* gas-phase reaction e + TiF<sub>4</sub>(C<sub>2</sub>H<sub>4</sub>) → TiF<sub>3</sub>(C<sub>2</sub>H<sub>4</sub>) + F⁺ + 2e: CCSD(T)//ωB97X-D3(BJ) (remark: not checked against measurements; some of this molecule's thresholds have a large triples correction) reaction threshold energy from thermochemistry at 0 K 22.70 eV
* gas-phase dissociative ionization e⁻ + Ti(SiMe3)(OMe)3 → Ti(OMe)3⁺ + SiMe3 + 2 e⁻: ωB97M-V//ωB97X-D3(BJ) (remark: not checked against measurements) reaction threshold energy from thermochemistry at 0 K 8.75 eV
* dissociative electron attachment to gas-phase SnCl<sub>3</sub>(O<sub>2</sub>CH) producing SnCl<sub>3</sub>⁻ and O<sub>2</sub>CH: CCSD(T)//ωB97X-D3(BJ) (remark: not checked against measurements) reaction threshold energy from thermochemistry at 0 K -0.29 eV
* gas-phase dissociative ionization e⁻ + PMe2(NEt2) → PMe2 + NEt2⁺ (rearranged) + 2 e⁻: CCSD(T)//ωB97X-D3(BJ) (remark: not checked against measurements) reaction threshold energy from thermochemistry at 0 K 8.09 eV
* gas-phase dissociative electron attachment e⁻ + Ti(OMe)4(NHMe2) → Ti(OMe)3(NHMe2) + OCH3⁻: r2SCAN-D4//ωB97X-D3(BJ) (remark: not checked against measurements) reaction threshold energy from thermochemistry at 0 K 2.64 eV
* electron-induced ion-pair dissociation of gaseous FeI(CO)<sub>3</sub> into CO⁺ and FeI(CO)<sub>2</sub>⁻: CCSD(T)//ωB97X-D3(BJ) (remark: not checked against measurements; some of this molecule's thresholds have a large triples correction; a ground state's spin is unsure) reaction threshold energy from thermochemistry at 0 K 12.77 eV
* the gas-phase dissociative electron attachment e⁻ + ScCl2(NiPr2) → ScCl2⁻ + NiPr2: B2GP-PLYP-D3(BJ)//ωB97X-D3(BJ) (remark: not checked against measurements) reaction threshold energy from thermochemistry at 0 K 2.65 eV
* gas-phase dissociative ionization e⁻ + Cr(CO)5(CNMe) → Cr(CO)4(CNMe) + CO⁺ + 2 e⁻, CNMe: methyl isocyanide: PBE0-D3(BJ)//ωB97X-D3(BJ) reaction threshold energy from thermochemistry at 0 K 15.84 eV
* gas-phase electron-impact dissociative ionization e + NbCl<sub>5</sub>(C<sub>2</sub>H<sub>4</sub>) → NbCl<sub>4</sub>(C<sub>2</sub>H<sub>4</sub>)⁺ + Cl + 2e: PBE0-D3(BJ)//ωB97X-D3(BJ) (remark: not checked against measurements) reaction threshold energy from thermochemistry at 0 K 10.42 eV
* gas-phase dissociative electron attachment e⁻ + SbCl2(NEtMe) → SbCl2⁻ + NEtMe: r2SCAN-D4//ωB97X-D3(BJ) (remark: not checked against measurements; a ground state's spin is unsure) reaction threshold energy from thermochemistry at 0 K 0.43 eV
* gas-phase dissociative electron attachment e⁻ + TeH(NEt2) → Te(NEt2) + H⁻: PBE0-D3(BJ)//ωB97X-D3(BJ) (remark: not checked against measurements) reaction threshold energy from thermochemistry at 0 K 1.81 eV
* gas-phase dissociative ionization e⁻ + La(NEtMe)2(OH) → La(NEtMe)2 + OH⁺ + 2 e⁻: r2SCAN-D4//ωB97X-D3(BJ) (remark: not checked against measurements) reaction threshold energy from thermochemistry at 0 K 18.09 eV
* gas-phase dissociative electron attachment e⁻ + BMe2(NC4H8) → BMe2⁻ + NC4H8, ligand: pyrrolidino: PBE0-D3(BJ)//ωB97X-D3(BJ) (remark: not checked against measurements) reaction threshold energy from thermochemistry at 0 K 5.22 eV
* the gas-phase dissociative electron attachment e⁻ + LaH(tBu)2 → LaH(tBu) + tBu⁻: B2GP-PLYP-D3(BJ)//ωB97X-D3(BJ) (remark: not checked against measurements) reaction threshold energy from thermochemistry at 0 K 2.62 eV
* gas-phase dissociative ionization e⁻ + ScEt3 → ScEt2⁺ (rearranged) + C2H5 + 2 e⁻: ωB97M-V//ωB97X-D3(BJ) (remark: not checked against measurements) reaction threshold energy from thermochemistry at 0 K 8.17 eV
* gas-phase dissociative electron attachment e⁻ + Se(NHMe)(NEtMe) → Se(NHMe) + NEtMe⁻: B2GP-PLYP-D3(BJ)//ωB97X-D3(BJ) (remark: not checked against measurements) reaction threshold energy from thermochemistry at 0 K 1.26 eV
* gas-phase dissociative ionization e⁻ + Y(NEtMe)2(OH) → Y(NEtMe)(OH)⁺ (rearranged) + NEtMe + 2 e⁻: PBE0-D3(BJ)//ωB97X-D3(BJ) (remark: not checked against measurements) reaction threshold energy from thermochemistry at 0 K 8.50 eV
* gas-phase dissociative electron attachment e⁻ + Sc(NH2)(NEtMe)2 → Sc(NH2)(NEtMe)⁻ + NEtMe: r2SCAN-D4//ωB97X-D3(BJ) (remark: not checked against measurements) reaction threshold energy from thermochemistry at 0 K 3.08 eV
* gas-phase ion-pair formation e⁻ + Ru(NMe2)2 → Ru(NMe2)⁻ + NMe2⁺ (rearranged) + e⁻: CCSD(T)//ωB97X-D3(BJ) (remark: not checked against measurements) reaction threshold energy from thermochemistry at 0 K 8.03 eV
* gas-phase dissociative ionization e⁻ + La(OH)(OEt)2 → La(OH)(OEt) + OEt⁺ (rearranged) + 2 e⁻: CCSD(T)//ωB97X-D3(BJ) (remark: not checked against measurements) reaction threshold energy from thermochemistry at 0 K 10.99 eV
* the gas-phase dissociative electron attachment e⁻ + S(NMe2)2 → S(NMe2)⁻ + NMe2: r2SCAN-D4//ωB97X-D3(BJ) (remark: not checked against measurements) reaction threshold energy from thermochemistry at 0 K 0.73 eV
* gas-phase dissociative ionization e⁻ + GaCpCl2 → GaCl2 + Cp⁺ + 2 e⁻: CCSD(T)//ωB97X-D3(BJ) (remark: not checked against measurements) reaction threshold energy from thermochemistry at 0 K 11.12 eV
* gas-phase dissociative ionization e⁻ + SbMe2(NEtMe) → SbMe(NEtMe)⁺ + CH3 + 2 e⁻: ωB97M-V//ωB97X-D3(BJ) (remark: not checked against measurements) reaction threshold energy from thermochemistry at 0 K 8.79 eV
* gas-phase ion-pair formation e⁻ + LaCl3(NMe3) → LaCl2(NMe3)⁺ + Cl⁻ + e⁻: r2SCAN-D4//ωB97X-D3(BJ) (remark: not checked against measurements) reaction threshold energy from thermochemistry at 0 K 6.98 eV